Computed values

Fe on Si's site at the C core of the 90° Shockley partial in SiC (F-43m) (Burgers vector 1/6⟨112⟩, line along ⟨110⟩, glide plane (111), core structure: glide set, with the double-period reconstruction, one defect per 12.3 Å of line) was studied in HSE06 on r2SCAN geometries (remark: the same calculation in r2SCAN missed its lab check in Si), where its binding energy to the dislocation (positive if they attract, Fermi level 0.55 eV above the valence band) equals 1.39 eV and its binding energy to the dislocation (positive if they attract, Fermi level 2.23 eV above the valence band) equals 0.74 eV.